crystal  space group  system  method  Seebeck coefficient at 300 K and a hole concentration of 10²⁰ cm⁻³ (scattering rate proportional to the DOS) [uV/K]
GaCdSbTe  R3m  temperature: 300, bands: hse06, doping: 20  Boltzmann transport with scattering in proportion to the density of states (r2SCAN's bands fitted to HSE06's, with spin-orbit coupling)  33